Calculated properties

- Pb3Se2Te in #12, C2/m order: PET-OMat-S (machine-learned potential) total-energy difference E − E(ordered C2/c) -2.773 meV atom⁻¹